First-principles data

Q: What does r²SCAN+rVV10 give for layered hexagonal Zn0.67Mg0.33O (flatness imposed) with an Se content of 2.08% on the anion sublattice (stress-free, one quasi-random Zn32Mg16O47Se cell)?
A: The mean atomic charge of Zn from Bader analysis is 1.29 e, the mean atomic charge of Mg from Bader analysis is 1.74 e, the mean atomic charge of O from Bader analysis is -1.45 e and the mean atomic charge of Se from Bader analysis is -0.99 e.

Task: estimate the r²SCAN+rVV10 result for wurtzite Zn0.67Mg0.33O with Si on 4.17% of the cation sites and compensating vacancies on 4.17% of the cation sites (stress-free, one quasi-random Zn28Mg16Si2O48 cell).
Answer: mean atomic charge of Zn from Bader analysis 1.28 e, mean atomic charge of Mg from Bader analysis 1.74 e, mean atomic charge of Si from Bader analysis 3.30 e and mean atomic charge of O from Bader analysis -1.46 e

Q: What does r²SCAN+rVV10 give for ZnO:Zr with compensating cation vacancies, layered hexagonal with the layers fixed flat, cation-site fractions 2.08% Zr and 2.08% vacant (stress-free, one quasi-random Zn46ZrO48 cell)?
A: The mean atomic charge of Zn from Bader analysis is 1.31 e, the mean atomic charge of Zr from Bader analysis is 2.58 e and the mean atomic charge of O from Bader analysis is -1.31 e.

Q: What does r²SCAN+rVV10 give for ZnO:Sn with compensating cation vacancies, layered hexagonal with the layers fixed flat, cation-site fractions 4.17% Sn and 4.17% vacant (stress-free, one quasi-random Zn44Sn2O48 cell)?
A: The mean atomic charge of Zn from Bader analysis is 1.31 e, the mean atomic charge of Sn from Bader analysis is 2.46 e and the mean atomic charge of O from Bader analysis is -1.30 e.

Q: What does r²SCAN+rVV10 give for sphalerite-type Zn0.67Mg0.33O with Ga occupying 8.33% of the cation sublattice and compensating vacancies occupying 4.17% of it (stress-free, one quasi-random Zn26Mg16Ga4O48 cell)?
A: The mean atomic charge of Zn from Bader analysis is 1.27 e, the mean atomic charge of Mg from Bader analysis is 1.73 e, the mean atomic charge of Ga from Bader analysis is 1.90 e and the mean atomic charge of O from Bader analysis is -1.42 e.

Q: What does r²SCAN+rVV10 give for hafnium-doped rocksalt Zn0.67Mg0.33O, dopant site fraction 4.17%, compensating cation-vacancy site fraction 4.17% (stress-free, one quasi-random Zn28Mg16Hf2O48 cell)?
A: The mean atomic charge of Zn from Bader analysis is 1.32 e, the mean atomic charge of Mg from Bader analysis is 1.75 e, the mean atomic charge of Hf from Bader analysis is 2.65 e and the mean atomic charge of O from Bader analysis is -1.46 e.

Task: estimate the r²SCAN+rVV10 result for monoclinic ZrO2, space group P21/c, doped with zinc (3.12% of cation sites) and containing 1.56% compensating oxygen vacancies (clamped to the polar phase's (001) plane at +2% biaxial strain, in its own lowest orientation, one quasi-random Zr31ZnO63 cell).
Answer: mean atomic charge of Zn from Bader analysis 1.37 e, mean atomic charge of Zr from Bader analysis 2.68 e and mean atomic charge of O from Bader analysis -1.34 e